At the r2SCAN+rVV10 level, an N atom (in C2CoNO3; bonded to O and Co, and to Ir of the surface) of reacted Co(CO)3(NO) (split into C2CoNO3 (on Ir) and CO (on Ir)) on clean (111) surface of iridium (surface coverage 0.98 nm⁻²) (remark: other products may be lower) shows a bond length N-O of 1.18 Å, a bond length N-Co of 1.75 Å, a bond length N-Ir (to the surface) of 1.99 Å and a height above the adsorbate-free surface's top heavy atom of 2.1 Å.

According to PBEsol at r2SCAN's lattice, Al on Hf's site next to N on O's site in HfZrO4 (Pc) (polar orthorhombic phase, Hf and Zr in alternate (001) planes, charge +1, at a 3-fold site of O, C1 symmetry) has a bond length N-O (at the defect) of 1.404 Å and a mean distance from Al to 2 O neighbours (for the defect's Al) of 1.848 Å.